Formula & Symmetry & Case & Method & Result & experiment \\
\hline
Y3Zn2Ga4 & C2/m, No. 12 & Zr-on-Y substitution (Zr_Y) (site 2 of 2), substituted fraction x = 1/9 & r2SCAN meta-GGA & a 10.50 Å; cell parameter along the b axis 4.313 Å; c-axis lattice parameter 8.312 Å; average distance from the impurity site to the 12 nearest atoms 3.011 Å; ΔV/V (per-atom volumes) -2.122 % & - \\
arsenopyrite-type FeAsTe & - & - & HSE06 hybrid DFT & a 6.150 Å; cell parameter along the b axis 6.105 Å; c-axis lattice parameter 6.175 Å; crystallographic density Dx 8.136 g/cm³; avg. NN distance rNN 2.391 Å; cell angle beta (conventional cell) 114.5 deg & density = 7.98 g/cm³ (arsenopyrite type, 298 K, X-ray density) \\
Mg2NbRh4In & P4/mmm, No. 123 & - & r2SCAN meta-GGA & a 4.379 Å; c-axis lattice parameter 6.423 Å & - \\
pyroxene-type BiGaO3 & - & Hf-on-Bi substitution (Hf_Bi), substituted fraction x = 1/8 & r2SCAN meta-GGA & a 5.470 Å; cell parameter along the b axis 5.033 Å; c-axis lattice parameter 9.983 Å; average distance from the impurity site to the 4 nearest atoms 2.091 Å; ΔV/V (per-atom volumes) -1.261 % & - \\